Calculated properties

Calculations on the reaction GeH3(g) + H* → GeH4(g) (abstraction by a radical) at a surface Si atom on hydrogen-passivated silicon (111) surface (1.15 nm² surface cell) with transition-state theory on RPBE//r2SCAN+rVV10 (remark: r2SCAN+rVV10 missed its lab check on barriers; a barrierless path may exist) yield a log10 of the number of barrier crossings per second per free site from the gas at 1 Torr, 400 °C of 2.9, a log10 of the number of barrier crossings per second per free site from the gas at 1 Torr, 600 °C of 3.2, a log10 of the number of barrier crossings per second per free site from the gas at 1 Torr, 800 °C of 3.5 and a log10 of the number of barrier crossings per second per free site from the gas at 1 Torr, 1000 °C of 3.6.